Relaxed structures from a DFT study of a free-standing (010) film of 10 cation layers cut from β (C2/m) Ga2O3; indexed on a 12.2 × 3.0 × 5.8 Å cell, with 3 × (O added as a peroxide) on each face per 69 Å² cell

They can include metastable forms, forms that only their symmetry keeps from distorting, and reference structures, such as a clean host or a free molecule. Many lattices were held, and may come from another functional. Learned potentials proposed many of the starting structures, and made any amorphous part.

A film (40 Ga and 66 O atoms), relaxed in r2SCAN+rVV10:
106
Lattice="5.8131 0 0 2.8975 11.8942 0 0 0 29.8" pbc="T T F"
O 5.509 0.675 7.013
O 2.849 2.99 7.099
O 4.75 6.952 7.133
O 5.531 11.03 7.21
Ga 3.896 0.545 7.763
Ga 3.727 11.446 7.84
O 2.568 1.831 7.976
O 4.592 5.792 8.026
O 5.937 9.814 7.97
Ga 4.521 8.512 8.124
O 3.065 9.753 8.15
Ga 2.999 4.433 8.268
O 1.791 5.859 8.357
Ga 5.918 5.07 9.279
O 1.415 0.079 9.544
O 7.193 11.823 9.484
O 1.496 3.75 9.559
O 4.267 3.985 9.603
Ga 7.409 9.907 9.569
Ga 2.548 6.935 9.653
O 6.94 8.105 9.665
Ga 1.484 1.93 9.776
O 4.146 7.882 9.801
Ga 4.404 0.975 11.025
O 5.85 5.92 10.97
O 5.967 1.917 11.147
O 2.86 2.035 11.118
Ga 5.616 7.853 11.081
O 5.87 9.866 11.119
O 2.713 10.019 11.117
Ga 4.33 10.872 11.077
Ga 3.119 4.025 11.163
O 2.792 5.91 11.174
Ga 5.874 4.888 12.509
O 4.3 0.034 12.601
O 1.625 3.85 12.606
Ga 2.881 7.015 12.648
O 4.49 7.889 12.637
O 7.112 8.01 12.616
Ga 7.307 10 12.621
O 4.396 11.865 12.643
Ga 1.354 1.885 12.697
O 4.276 3.972 12.664
Ga 4.355 1.069 14.117
O 5.881 5.884 14.083
Ga 5.731 7.817 14.111
O 5.943 9.827 14.146
O 2.746 9.93 14.124
O 5.962 1.952 14.181
O 2.771 2.055 14.153
Ga 3.014 4.053 14.159
O 2.857 5.975 14.165
Ga 4.355 10.812 14.172
O 4.315 0.028 15.635
Ga 5.813 4.865 15.628
O 4.504 7.899 15.619
O 7.127 8.002 15.646
Ga 7.37 10 15.641
Ga 1.375 1.87 15.689
O 1.587 3.88 15.654
O 4.203 3.983 15.676
Ga 2.898 7.016 15.683
O 4.423 11.831 15.717
Ga 5.709 7.832 17.102
O 2.818 9.919 17.136
Ga 4.339 1.069 17.151
O 5.948 1.942 17.163
O 2.757 2.064 17.184
Ga 2.951 4.054 17.179
O 5.854 5.918 17.157
O 2.842 5.982 17.199
O 5.981 9.797 17.194
Ga 4.416 10.836 17.291
Ga 7.474 9.973 18.637
O 7.148 11.858 18.625
Ga 1.26 1.907 18.719
O 1.514 3.919 18.682
O 4.17 4.072 18.684
Ga 5.787 4.926 18.723
O 4.509 7.864 18.653
O 7.215 7.982 18.681
Ga 2.947 6.922 18.775
O 4.393 11.868 18.83
O 5.604 1.935 19.999
Ga 5.84 7.878 20.024
Ga 4.005 0.988 20.146
O 2.584 2.158 20.135
Ga 3.053 3.961 20.231
O 5.852 9.698 20.24
O 2.81 9.933 20.196
O 2.838 5.876 20.316
O 5.77 6.027 20.256
Ga 4.461 11.017 20.521
O 6.147 11.807 21.442
Ga 7.356 10.382 21.532
Ga 5.978 2.565 21.676
O 4.522 3.806 21.65
O 1.581 3.867 21.83
O 6.924 7.78 21.824
O 3.135 11.74 21.774
Ga 5.185 5.499 21.96
Ga 2.438 6.493 22.036
O 6.989 5.084 22.589
O 0.397 1.006 22.666
O 7.207 8.939 22.7
O 4.051 6.622 22.787

A film (40 Ga and 66 O atoms), relaxed in r2SCAN+rVV10:
106
Lattice="5.8131 0 0 2.8975 11.8942 0 0 0 29.8" pbc="T T F"
O 3.263 11.18 7.014
O 4.003 4.895 7.133
O 5.915 8.86 7.096
O 3.227 0.823 7.21
Ga 5.037 0.409 7.825
Ga 4.87 11.306 7.781
O 2.825 2.038 7.975
O 4.159 6.059 8.021
O 6.198 10.018 7.973
Ga 4.24 3.341 8.129
O 5.695 2.101 8.152
Ga 5.749 7.415 8.26
O 6.959 5.993 8.359
Ga 2.832 6.781 9.275
O 1.573 0.03 9.501
O 7.348 11.772 9.525
Ga 1.356 1.947 9.572
O 4.481 7.869 9.592
O 7.251 8.099 9.569
O 1.819 3.751 9.666
Ga 6.209 4.917 9.661
O 4.609 3.97 9.809
Ga 7.277 9.923 9.774
Ga 4.429 0.988 11.042
O 2.9 5.932 10.966
O 6.048 1.835 11.117
O 2.888 1.991 11.12
Ga 3.136 4.002 11.092
Ga 5.637 7.832 11.146
O 5.898 9.824 11.115
O 2.793 9.94 11.143
Ga 4.356 10.887 11.055
O 5.958 5.944 11.179
Ga 2.872 6.968 12.499
Ga 1.447 1.857 12.629
O 1.634 3.847 12.618
O 4.47 7.885 12.639
O 7.123 8.01 12.602
O 4.452 11.822 12.64
O 7.253 11.886 12.601
O 4.254 3.968 12.656
Ga 5.865 4.841 12.657
Ga 7.401 9.974 12.689
Ga 4.399 1.06 14.105
O 6.013 1.926 14.131
O 2.807 2.035 14.149
Ga 3.002 4.048 14.137
O 2.847 5.979 14.076
Ga 5.718 7.812 14.128
O 5.979 9.807 14.147
O 5.871 5.889 14.17
O 2.797 9.905 14.172
Ga 4.4 10.804 14.181
O 4.338 0.017 15.627
O 1.587 3.871 15.648
Ga 2.894 6.997 15.616
O 4.496 7.895 15.625
O 7.127 7.993 15.649
Ga 1.392 1.858 15.661
O 4.194 3.98 15.667
Ga 5.809 4.846 15.692
Ga 7.389 9.987 15.668
O 4.446 11.821 15.722
Ga 4.342 1.064 17.141
O 5.953 1.937 17.142
Ga 5.706 7.825 17.108
O 2.76 2.058 17.179
Ga 2.947 4.049 17.17
O 5.852 5.914 17.197
O 2.841 5.979 17.158
O 5.984 9.79 17.196
O 2.824 9.914 17.158
Ga 4.421 10.831 17.298
O 7.148 11.856 18.619
Ga 1.258 1.903 18.706
O 1.507 3.914 18.678
O 4.16 4.071 18.682
Ga 2.939 6.912 18.743
O 4.502 7.859 18.655
O 7.209 7.976 18.683
Ga 7.471 9.967 18.651
Ga 5.779 4.917 18.756
O 4.393 11.867 18.832
O 5.6 1.934 19.989
Ga 5.831 7.876 20.025
Ga 4 0.988 20.136
O 2.577 2.155 20.131
Ga 3.04 3.959 20.227
O 5.855 9.7 20.23
O 2.812 9.931 20.205
O 2.824 5.875 20.298
O 5.76 6.027 20.273
Ga 4.462 11.018 20.523
O 6.147 11.807 21.439
Ga 7.357 10.384 21.537
O 4.516 3.802 21.646
Ga 5.972 2.562 21.669
O 1.573 3.866 21.824
O 6.911 7.781 21.825
O 3.136 11.739 21.777
Ga 5.174 5.494 21.973
Ga 2.426 6.492 22.019
O 6.984 5.081 22.589
O 0.394 1.009 22.665
O 7.196 8.939 22.701
O 4.033 6.617 22.786

A film (40 Ga and 66 O atoms), relaxed in r2SCAN+rVV10:
106
Lattice="5.8131 0 0 2.8975 11.8942 0 0 0 29.6" pbc="T T F"
O 5.492 0.68 6.975
O 2.828 2.991 7.056
O 4.735 6.957 7.09
O 5.52 11.035 7.175
Ga 3.882 0.55 7.734
Ga 3.714 11.451 7.796
O 2.55 1.834 7.935
O 5.924 9.818 7.933
O 4.579 5.797 7.985
Ga 4.507 8.517 8.08
O 3.052 9.758 8.108
Ga 2.991 4.434 8.22
O 1.778 5.856 8.31
Ga 5.909 5.07 9.235
O 1.401 0.082 9.5
O 1.492 3.753 9.528
Ga 7.394 9.912 9.532
O 7.18 11.828 9.455
O 4.261 3.983 9.554
Ga 2.54 6.936 9.6
O 6.932 8.106 9.62
Ga 1.47 1.931 9.74
O 4.136 7.887 9.758
O 5.841 5.922 10.925
Ga 4.393 0.974 11.004
Ga 5.609 7.854 11.035
Ga 4.32 10.872 11.028
O 5.956 1.917 11.112
O 2.849 2.033 11.079
Ga 3.105 4.023 11.113
O 2.784 5.91 11.121
O 5.862 9.869 11.075
O 2.702 10.023 11.078
Ga 5.865 4.886 12.461
O 4.293 0.039 12.586
O 1.616 3.847 12.565
O 4.266 3.971 12.611
Ga 2.875 7.016 12.593
O 4.483 7.893 12.59
O 7.107 8.014 12.57
Ga 7.299 10.006 12.584
O 4.389 11.863 12.593
Ga 1.345 1.882 12.662
O 5.877 5.884 14.035
Ga 4.349 1.064 14.119
O 5.957 1.946 14.149
O 2.764 2.049 14.116
Ga 3.01 4.048 14.108
O 2.851 5.973 14.107
Ga 5.727 7.818 14.062
O 5.937 9.832 14.103
O 2.735 9.936 14.09
Ga 4.347 10.813 14.12
O 1.591 3.873 15.614
O 4.208 3.976 15.616
Ga 5.816 4.859 15.576
Ga 2.89 7.021 15.618
O 4.499 7.901 15.568
O 7.119 8.008 15.597
Ga 7.355 10.012 15.603
O 4.314 0.04 15.654
Ga 1.373 1.863 15.656
O 4.415 11.825 15.665
Ga 5.707 7.82 17.049
O 5.973 1.935 17.144
Ga 2.967 4.05 17.121
O 5.866 5.905 17.108
O 2.838 5.981 17.125
O 5.962 9.805 17.143
O 2.789 9.92 17.113
Ga 4.362 1.07 17.201
O 2.771 2.049 17.152
Ga 4.391 10.829 17.231
O 4.181 4.087 18.606
O 4.496 7.876 18.589
O 7.201 7.986 18.615
Ga 7.41 9.976 18.587
Ga 1.34 1.903 18.696
O 1.569 3.908 18.652
Ga 5.816 4.882 18.662
Ga 2.941 6.918 18.696
O 7.158 11.854 18.692
O 4.334 11.853 18.772
O 5.642 2.101 19.893
Ga 5.827 7.851 19.955
O 2.726 2.101 20.104
O 5.794 9.736 20.118
Ga 3.088 3.943 20.166
O 2.826 5.873 20.223
O 5.751 6.006 20.167
O 2.765 9.853 20.22
Ga 4.191 0.9 20.3
Ga 4.293 11.033 20.45
O 2.848 0.015 21.504
O 5.693 0.05 21.472
Ga 7.195 9.814 21.491
Ga 5.962 2.716 21.587
O 4.477 3.892 21.622
O 6.957 7.952 21.676
O 1.571 3.954 21.811
Ga 5.127 5.59 21.883
Ga 2.369 6.598 21.878
O 5.882 1.103 22.498
O 6.952 5.197 22.517
O 6.186 10.935 22.533
O 4.002 6.778 22.625

A film (40 Ga and 66 O atoms), relaxed in r2SCAN+rVV10:
106
Lattice="5.8131 0 0 2.8975 11.8942 0 0 0 29.7" pbc="T T F"
O 2.833 2.885 6.982
O 5.755 0.678 7.155
O 5.735 10.876 7.224
Ga 4.02 0.559 7.92
O 2.609 1.758 7.907
O 2.825 6.086 7.886
O 5.762 6.055 7.861
Ga 3.949 11.136 7.935
O 5.651 1.877 8.097
Ga 2.909 4.326 8.131
O 2.786 9.818 8.079
O 5.876 9.748 8.194
Ga 5.714 7.78 8.298
Ga 5.76 4.994 9.344
O 1.484 3.873 9.409
Ga 2.897 6.995 9.427
O 1.493 0.037 9.539
Ga 1.242 1.941 9.52
O 4.189 4.003 9.503
O 7.121 8.007 9.608
Ga 7.491 9.927 9.582
O 7.187 11.821 9.601
O 4.455 7.96 9.668
Ga 4.323 1.095 11.031
O 2.741 2.096 10.992
O 5.839 5.899 10.991
O 2.838 5.979 11.013
Ga 4.405 10.819 11.026
O 5.918 2.004 11.063
Ga 3.023 4.062 11.073
O 5.971 9.819 11.11
O 2.806 9.918 11.124
Ga 5.707 7.833 11.158
O 1.604 3.89 12.545
Ga 5.825 4.868 12.517
O 4.315 0.072 12.57
Ga 1.353 1.9 12.56
O 4.217 3.976 12.573
Ga 2.891 6.996 12.554
O 4.495 7.885 12.63
O 7.124 7.991 12.601
Ga 7.351 10.026 12.585
O 4.413 11.873 12.551
Ga 4.362 1.097 14.102
O 5.971 1.985 14.088
O 2.766 2.068 14.079
Ga 3.002 4.052 14.097
O 5.866 5.876 14.07
O 2.858 5.972 14.092
Ga 5.737 7.816 14.116
O 5.95 9.84 14.096
O 2.753 9.955 14.087
Ga 4.365 10.835 14.079
O 4.321 0.07 15.63
Ga 1.37 1.894 15.603
O 1.607 3.877 15.621
O 4.214 3.961 15.612
Ga 5.823 4.848 15.598
Ga 2.906 7.005 15.62
O 4.519 7.885 15.613
O 7.135 8 15.604
Ga 7.348 10.024 15.584
O 4.412 11.868 15.608
O 5.969 1.97 17.127
Ga 3.019 4.046 17.139
O 5.872 5.873 17.13
O 2.858 5.967 17.148
Ga 5.734 7.814 17.115
O 5.959 9.849 17.099
O 2.774 9.954 17.071
Ga 4.378 10.843 17.146
Ga 4.361 1.078 17.183
O 2.769 2.056 17.154
Ga 7.374 10.008 18.542
Ga 1.351 1.883 18.627
O 4.269 3.942 18.637
O 4.466 7.922 18.575
O 7.113 8.021 18.59
O 4.347 0.048 18.709
O 1.633 3.85 18.708
Ga 5.864 4.851 18.668
Ga 2.866 7.022 18.673
O 4.433 11.86 18.686
O 2.815 9.88 20.032
O 5.898 6.02 20.098
Ga 5.592 7.913 20.117
O 5.962 9.833 20.092
O 5.999 1.943 20.197
Ga 3.133 4.006 20.18
O 2.882 5.91 20.16
O 2.892 2.074 20.291
Ga 4.372 10.846 20.273
Ga 4.428 0.952 20.356
Ga 7.369 10.059 21.401
O 7.209 8.092 21.505
Ga 1.468 1.621 21.569
O 4.537 4.069 21.603
O 4.485 8.023 21.62
O 1.767 4.189 21.793
Ga 6.167 5.387 21.779
Ga 3.322 6.704 21.765
O 4.451 11.755 21.813
O 7.326 11.785 21.839
O 4.432 5.269 22.545
O 7.35 6.964 22.476
O 1.543 3.062 22.718

A film (40 Ga and 66 O atoms), relaxed in r2SCAN+rVV10:
106
Lattice="5.8131 0 0 2.8975 11.8942 0 0 0 29.7" pbc="T T F"
O 2.902 2.775 7.007
O 5.56 10.826 7.085
O 5.733 0.873 7.189
Ga 4.046 0.244 7.816
O 5.804 6.027 7.837
O 2.868 6.022 7.853
O 8.142 10.254 7.892
Ga 3.855 11.226 7.868
O 2.759 1.659 7.961
O 5.756 2.023 8.136
Ga 2.98 4.251 8.104
O 5.491 9.711 8.105
Ga 5.7 7.754 8.244
Ga 5.804 4.963 9.319
O 1.554 3.884 9.429
Ga 2.883 6.942 9.388
Ga 1.306 1.925 9.497
O 4.223 4.014 9.52
O 7.145 8.045 9.492
O 4.291 11.89 9.518
O 4.43 7.954 9.612
Ga 7.405 9.956 9.629
O 7.042 11.825 9.625
Ga 4.337 1.13 10.99
O 5.941 2.005 11.047
O 2.739 2.097 10.996
Ga 3.005 4.07 11.043
O 5.853 5.912 10.958
O 2.831 5.994 10.997
Ga 4.387 10.816 11.005
Ga 5.672 7.821 11.125
O 5.945 9.791 11.071
O 2.791 9.896 11.09
O 4.319 0.07 12.53
Ga 1.355 1.899 12.538
O 1.596 3.901 12.534
O 4.207 3.99 12.547
Ga 5.817 4.873 12.487
Ga 2.873 7.007 12.535
O 4.412 11.86 12.529
O 4.479 7.894 12.604
O 7.105 7.999 12.564
Ga 7.344 10.03 12.574
O 5.854 5.884 14.041
Ga 4.358 1.089 14.066
O 5.967 1.977 14.065
O 2.763 2.066 14.055
Ga 2.993 4.056 14.068
O 2.847 5.981 14.07
Ga 5.725 7.819 14.091
O 5.945 9.841 14.069
O 2.749 9.947 14.066
Ga 4.359 10.834 14.062
O 4.315 0.066 15.601
Ga 1.365 1.894 15.577
O 1.599 3.879 15.595
O 4.206 3.967 15.584
Ga 5.816 4.851 15.568
Ga 2.899 7.009 15.599
O 4.511 7.891 15.589
O 7.126 8.003 15.579
Ga 7.342 10.023 15.564
O 4.407 11.865 15.588
O 2.769 9.952 17.049
O 5.964 1.968 17.103
O 2.764 2.056 17.127
Ga 3.011 4.047 17.112
O 5.865 5.874 17.103
O 2.851 5.969 17.125
Ga 5.727 7.813 17.091
O 5.953 9.849 17.077
Ga 4.372 10.842 17.127
Ga 4.356 1.078 17.153
Ga 7.368 10.008 18.52
Ga 1.346 1.882 18.603
O 4.263 3.941 18.609
Ga 5.858 4.85 18.64
O 4.46 7.922 18.552
O 7.106 8.021 18.566
O 4.341 0.047 18.681
O 1.627 3.849 18.681
Ga 2.859 7.023 18.651
O 4.428 11.859 18.666
O 2.81 9.879 20.009
O 2.878 5.908 20.136
O 5.894 6.018 20.071
Ga 5.588 7.911 20.094
O 5.955 9.832 20.07
O 5.994 1.942 20.173
Ga 3.127 4.004 20.153
Ga 4.422 0.951 20.329
O 2.885 2.072 20.265
Ga 4.367 10.844 20.253
Ga 7.364 10.058 21.378
Ga 1.462 1.62 21.546
O 7.207 8.089 21.48
O 4.533 4.065 21.576
O 4.482 8.017 21.598
Ga 3.317 6.7 21.742
O 1.763 4.188 21.768
Ga 6.162 5.385 21.752
O 4.441 11.754 21.793
O 7.317 11.784 21.813
O 4.428 5.264 22.519
O 7.345 6.962 22.451
O 1.539 3.061 22.693

A film (40 Ga and 66 O atoms), relaxed in r2SCAN+rVV10:
106
Lattice="5.8131 0 0 2.8975 11.8942 0 0 0 30" pbc="T T F"
O 4.4 3.34 6.996
O 8.527 11.3 7.418
O 2.597 0.536 7.453
O 5.251 2.376 7.721
Ga 4.383 0.8 8.032
Ga 3.925 4.699 8.136
O 2.322 1.838 8.164
O 2.724 6.033 8.209
O 5.579 5.98 8.305
O 5.803 9.653 8.254
O 2.761 10.035 8.283
Ga 4.498 10.969 8.257
Ga 5.652 7.805 8.61
O 4.23 0.043 9.735
Ga 2.866 6.963 9.743
Ga 6.069 4.93 9.8
O 7.124 8.031 9.825
Ga 7.268 10.015 9.796
Ga 1.545 1.887 9.915
O 1.684 3.811 9.879
O 4.41 4.066 9.857
O 4.279 11.856 9.857
O 4.386 7.987 9.975
Ga 4.428 1.043 11.282
O 6.023 1.934 11.312
Ga 3.087 4.07 11.264
O 2.861 5.991 11.326
O 5.901 9.84 11.339
O 2.669 9.954 11.323
O 2.864 2.05 11.355
O 5.922 5.958 11.352
Ga 4.294 10.794 11.352
Ga 5.667 7.854 11.453
O 4.322 0.055 12.841
O 4.223 3.997 12.842
Ga 5.84 4.866 12.845
Ga 2.865 7.015 12.85
Ga 1.39 1.898 12.873
O 1.608 3.876 12.861
O 4.46 7.935 12.924
O 7.097 8.023 12.88
Ga 7.319 10.023 12.864
O 4.394 11.851 12.863
Ga 4.36 1.087 14.373
O 5.967 1.973 14.372
O 2.767 2.06 14.378
Ga 2.995 4.06 14.352
O 5.848 5.9 14.378
O 2.839 5.988 14.379
Ga 5.708 7.832 14.412
O 5.931 9.848 14.384
O 2.731 9.947 14.369
Ga 4.34 10.83 14.395
O 4.307 0.068 15.91
Ga 1.357 1.9 15.896
O 1.589 3.883 15.908
O 4.195 3.975 15.887
Ga 5.807 4.857 15.898
Ga 2.884 7.014 15.91
O 4.492 7.904 15.907
O 7.111 8.01 15.895
Ga 7.33 10.027 15.873
O 4.393 11.871 15.912
O 5.948 1.976 17.414
O 2.751 2.062 17.441
Ga 2.999 4.053 17.415
O 5.849 5.884 17.425
O 2.836 5.976 17.436
Ga 5.71 7.824 17.408
O 5.939 9.857 17.392
O 2.755 9.959 17.363
Ga 4.342 1.081 17.462
Ga 4.358 10.848 17.45
Ga 7.355 10.016 18.834
Ga 1.328 1.892 18.917
O 4.244 3.951 18.919
O 4.443 7.933 18.868
O 7.091 8.03 18.882
O 4.324 0.055 18.992
O 1.61 3.858 18.993
Ga 5.841 4.858 18.961
Ga 2.844 7.03 18.961
O 4.41 11.87 18.985
O 2.793 9.89 20.326
O 2.858 5.918 20.448
O 5.874 6.028 20.389
Ga 5.571 7.921 20.41
O 5.938 9.842 20.385
O 5.971 1.953 20.484
Ga 3.105 4.015 20.461
Ga 4.4 0.963 20.639
O 2.861 2.082 20.576
Ga 4.35 10.855 20.571
Ga 7.346 10.071 21.694
O 7.188 8.101 21.797
Ga 1.437 1.632 21.858
O 4.51 4.074 21.886
O 4.465 8.026 21.915
O 1.74 4.2 22.08
Ga 6.141 5.397 22.071
Ga 3.297 6.711 22.054
O 4.418 11.767 22.11
O 7.294 11.798 22.125
O 4.405 5.271 22.829
O 7.326 6.973 22.768
O 1.516 3.073 23.004
